Computed values

Within r²SCAN+rVV10, GaSiSe3 in P-31m is found to have an average Bader volume per Ga atom of 12.7 Å3, an average Bader volume per Si atom of 10.4 Å3 and an average Bader volume per Se atom of 30.7 Å3.

La2Rh3AuSn4 in P-4m2 was studied in r²SCAN, where its average Bader volume per La atom equals 23.1 Å3, its average Bader volume per Rh atom equals 22.9 Å3, its average Bader volume per Au atom equals 24.4 Å3 and its average Bader volume per Sn atom equals 21.3 Å3.

FeCoGa$_2$ in P4/mmm was studied in r²SCAN, where its average Bader volume per Fe atom equals 11.7 Å3, its average Bader volume per Co atom equals 12.2 Å3 and its average Bader volume per Ga atom equals 12.2 Å3.

Ba$_2$CuZn$_3$ in Fmmm was studied in r²SCAN, where its average Bader volume per Ba atom equals 29.6 Å3, its average Bader volume per Cu atom equals 25.3 Å3 and its average Bader volume per Zn atom equals 26.5 Å3.

Within r²SCAN, TaV$_8$W$_3$ in P3m1 is found to have an average Bader volume per Ta atom of 16.4 Å3, an average Bader volume per V atom of 11.8 Å3 and an average Bader volume per W atom of 20.3 Å3.

Within r²SCAN, NaIn(AsO$_4$)F in C2/c is found to have an average Bader volume per Na atom of 8.9 Å3, an average Bader volume per In atom of 11.2 Å3, an average Bader volume per As atom of 7.7 Å3, an average Bader volume per O atom of 16.5 Å3 and an average Bader volume per F atom of 13.6 Å3.

Within r²SCAN, In$_5$Pb$_3$ in P4/mmm is found to have an average Bader volume per In atom of 26.6 Å3 and an average Bader volume per Pb atom of 30.7 Å3.

ZrAu$_6$Zn in C2/m was studied in r²SCAN, where its average Bader volume per Zr atom equals 12.8 Å3, its average Bader volume per Au atom equals 19.2 Å3 and its average Bader volume per Zn atom equals 11.9 Å3.

SrCuF4 in I4/mcm was studied in r²SCAN, where its average Bader volume per Sr atom equals 16.0 Å3, its average Bader volume per Cu atom equals 10.9 Å3 and its average Bader volume per F atom equals 14.4 Å3.

Within r²SCAN+rVV10, RbNa$_2$LiI$_4$ in Cmcm is found to have an average Bader volume per Rb atom of 30.1 Å3, an average Bader volume per Na atom of 10.4 Å3, an average Bader volume per Li atom of 4.0 Å3 and an average Bader volume per I atom of 57.8 Å3.

Within r²SCAN+rVV10, CsMgSbS$_3$ in P2$_1$/m is found to have an average Bader volume per Cs atom of 37.5 Å3, an average Bader volume per Sb atom of 22.9 Å3, an average Bader volume per Mg atom of 6.2 Å3 and an average Bader volume per S atom of 34.7 Å3.

Within r²SCAN, TbCoC in P42/mmc is found to have an average Bader volume per Tb atom of 15.9 Å3, an average Bader volume per Co atom of 16.8 Å3 and an average Bader volume per C atom of 13.4 Å3.

Within r²SCAN, LaAcInN$_3$ in P2$_1$/m is found to have an average Bader volume per La atom of 19.3 Å3, an average Bader volume per In atom of 15.5 Å3, an average Bader volume per Ac atom of 22.0 Å3 and an average Bader volume per N atom of 15.6 Å3.

Within r²SCAN, Sc$_2$AuSe in Cmcm is found to have an average Bader volume per Sc atom of 11.4 Å3, an average Bader volume per Au atom of 29.6 Å3 and an average Bader volume per Se atom of 29.4 Å3.

Within r²SCAN, DyCo2Ge2 in I4/mmm is found to have an average Bader volume per Dy atom of 16.1 Å3, an average Bader volume per Co atom of 13.5 Å3 and an average Bader volume per Ge atom of 17.6 Å3.

DyKSiSe4 in P21, No. 4 was studied in r²SCAN+rVV10, where its average Bader volume per K atom equals 22.0 Å3, its average Bader volume per Dy atom equals 16.7 Å3, its average Bader volume per Si atom equals 7.7 Å3 and its average Bader volume per Se atom equals 36.1 Å3.